First-principles data

Calculations on SnSe₂ (tin diselenide) (P6₃/mmc) with MACE-MPA-0 (machine-learned potential) (remark: doubtful: it includes the strain energy of another functional's geometry) yield a relative total energy (P21/c phase taken as zero) of 172.9 meV atom⁻¹.
With LDA, we obtain for ZrNi₂Cd₃ (P6/mmm) an average DOS within approximately ±0.2 eV of the Fermi level of 0.826 states/eV per atom.
With HSE06, we obtain for Nb₃Co₄Ge₄ (Immm) a theoretical bandgap energy of 0.00 eV.
With HSE06, we obtain for NiC₂N₂SeS (Cm) (FM configuration) (remark: doubtful) a theoretical bandgap energy of 2.62 eV.
With HSE06, we obtain for Na2Ta2Se3S (P3m1) (-2% biaxial strain in the (0001) plane) a m_e* of 0.42 m₀.
With WC, we obtain for SrP (C2/m) an average DOS within approximately ±0.2 eV of the Fermi level of 0.705 states/eV per atom.
Calculations on NbNi₇ (Fm-3m) with SevenNet-0 (machine-learned potential) (remark: without LO-TO splitting) yield a maximum zone-center phonon frequency (no LO-TO splitting) of 279 1/cm.
With r2SCAN, we obtain for Mg₄Zn₃O₇ (R-3m) (-2% (0001) biaxial strain) a theoretical bandgap energy of 3.20 eV.
Calculations on Na₂ThSb₂ (P-3m1) with MACE-MPA-0 (machine-learned potential) yield a formation enthalpy of -0.61 eV/atom.
With PET-OMAD-S (machine-learned potential), we obtain for InAl₄P₄Sb (R3m) a volume per atom of 22.9 Å^3/atom.
Calculations on VCu₃ (P6₃/mmc) with rev-vdW-DF2 (remark: not the ground state) yield a total magnetic moment per atom of 0.45 Bohr magnetons per atom.
With MACE-MPA-0 (machine-learned potential), we obtain for Zn₂ScAl₃O₈ (Cm) a formation enthalpy of -2.76 eV/atom.